Calculated properties

Q: What does r2SCAN give for an O atom (bonded to 2 Ga and 1 Zn; 2.64 Å from the defect) at interstitial H (charge -1; as H on metal; nearest metals Ga at 1.6 Å, Ga at 2.4 Å, Ga at 2.9 Å, Ga at 3.0 Å and Zn at 3.1 Å) in amorphous Ga-Zn-O with Ga:Zn = 5:1 (remark: such values missed their lab check; a learned potential made the glass; usually not the lowest form at this charge)?
A: The ¹⁷O quadrupole coupling C_Q (eQV_zz/h) is 5.25 MHz and the electric-field-gradient (EFG) asymmetry η is 0.18.